DFT results

| Crystal | Space group | System | Theory | Remark | Result | measured |
|---|---|---|---|---|---|---|
| IrCu | - | (100)-oriented slab, about 11 Å thick ({111} on the underlying cubic axes), with Pt for the outermost Cu | DFT-r2SCAN | - | work function 5.57 eV | - |
| Ag5Cu | #8 | (010) facet, 4.2 Å film | DFT-HSE06 | doubtful: it includes the strain energy of another functional's geometry | surface energy 0.92 J/m2 | - |
| La4NiPdN4 | #65 | - | DFT-r2SCAN | - | density of states within about 0.4 eV of the Fermi level 0.287 states/eV per atom; shear modulus (Hill average) 53.77 GPa; Young's modulus (Hill average) 140.1 GPa; energy of mixing from La2NiN2 and La2PdN2 in the I4/mmm structure 11.36 meV/atom; Poisson's ratio (Hill average) 0.303; longitudinal speed of sound in a polycrystal 5.073 km/s | - |
| V2AgO6 | #2 | (100) facet, 3.5 Å film | DFT-PBEsol | - | work function 6.35 eV | - |
| germanium ditelluride (GeTe2) | #122 | (110) facet, 20.5 Å film | SCAN+rVV10 | - | computed band gap 0.22 eV | GeTe2 (phase not stated): optical gap = 0.81 eV (film, annealed at 120 °C, partly crystallised, Tauc plot) |
| chalcopyrite copper aluminum selenide | #122 | ruthenium atom occupying an aluminum lattice site (RuAl), 1 in 10 | MACE-MPA-0 (machine-learned potential) | - | substitution energy 3.24 eV | - |
| Cd5S2Te3 | #44 | - | DFT-PBEsol | - | elastic Debye temperature 178.1 K | - |
| cerium disulfide (CeS2) | #129 | (100) facet, 16.0 Å film | DFT-r2SCAN | - | ionization energy 6.59 eV | - |